Computed values

We ran r2SCAN+rVV10 on SrCe2Se4 [I-42d] and found that its ⟨V_Bader⟩(Sr) is 18.2 Å3, its ⟨V_Bader⟩(Ce) is 20.8 Å3 and its ⟨V_Bader⟩(Se) is 31.4 Å3. When Rb4SnS4 [P-43n] is calculated with r2SCAN+rVV10, the ⟨V_Bader⟩(Rb) is 30.0 Å3, the ⟨V_Bader⟩(Sn) is 16.7 Å3 and the ⟨V_Bader⟩(S) is 41.0 Å3. We ran r2SCAN+rVV10 on Sn2UTl3Se6 [No. 12] and found that its ⟨V_Bader⟩(Tl) is 31.0 Å3, its ⟨V_Bader⟩(U) is 20.1 Å3, its ⟨V_Bader⟩(Sn) is 23.6 Å3 and its ⟨V_Bader⟩(Se) is 31.8 Å3. When NiBaSi2 [No. 166] is calculated with r²SCAN, the ⟨V_Bader⟩(Ba) is 27.3 Å3, the ⟨V_Bader⟩(Ni) is 16.2 Å3 and the ⟨V_Bader⟩(Si) is 19.4 Å3. We ran r2SCAN+rVV10 on InRbPo2 [No. 140] and found that its ⟨V_Bader⟩(Rb) is 28.1 Å3, its ⟨V_Bader⟩(In) is 25.3 Å3 and its ⟨V_Bader⟩(Po) is 49.6 Å3. We ran r²SCAN on NiY2P2 [No. 194] and found that its ⟨V_Bader⟩(Y) is 14.7 Å3, its ⟨V_Bader⟩(Ni) is 14.7 Å3 and its ⟨V_Bader⟩(P) is 25.7 Å3. When IrCaGeSi2 [No. 107] is calculated with r²SCAN, the ⟨V_Bader⟩(Ca) is 13.3 Å3, the ⟨V_Bader⟩(Ir) is 27.3 Å3, the ⟨V_Bader⟩(Ge) is 20.4 Å3 and the ⟨V_Bader⟩(Si) is 14.4 Å3. When C4H4N6O7 [No. 2] is calculated with r2SCAN+rVV10, the ⟨V_Bader⟩(C) is 6.8 Å3, the ⟨V_Bader⟩(H) is 5.8 Å3, the ⟨V_Bader⟩(O) is 15.6 Å3 and the ⟨V_Bader⟩(N) is 10.0 Å3.